First-principles data

We ran r2SCAN on Na3Ca3InP4 (space group P63mc) and found that its average phonon frequency of the Na atoms is 153 1/cm, its average phonon frequency of the Ca atoms is 157 1/cm, its average phonon frequency of the In atoms is 131 1/cm and its average phonon frequency of the P atoms is 214 1/cm. We ran r2SCAN on PbLa3VO8 (space group Cmcm) and found that its average phonon frequency of the Pb atoms is 91 1/cm, its average phonon frequency of the La atoms is 137 1/cm, its average phonon frequency of the V atoms is 410 1/cm and its average phonon frequency of the O atoms is 375 1/cm. We ran r2SCAN on Zr5GaSn3 (space group P63/mcm) and found that its average phonon frequency of the Zr atoms is 157 1/cm, its average phonon frequency of the Ga atoms is 179 1/cm and its average phonon frequency of the Sn atoms is 132 1/cm. We ran r2SCAN on YMgRh4In2 (space group P4/mmm) and found that its average phonon frequency of the Y atoms is 173 1/cm, its average phonon frequency of the Mg atoms is 256 1/cm, its average phonon frequency of the Rh atoms is 138 1/cm and its average phonon frequency of the In atoms is 142 1/cm.